Calculated properties

We ran HSE06 on Cs₂V₃O₈ (space group P4bm) and found that its calculated least direct gap is 2.99 eV.